Simulation summary

formula; system; functional; closest In···In contact within the cluster [angstrom]; min. distance to a surface nitrogen atom [angstrom]; overall charge state of the cluster from Bader charge analysis [e]; net spin magnetization of the cluster by Hirshfeld partitioning [Bohr magnetons]; energy to detach the cluster from the support with its shape held frozen (positive if bound) [eV]
In_2 on monolayer h-BN; most stable horizontal arrangement; r2SCAN+rVV10; 3.00; 3.09; 0.07; 1.8; 0.57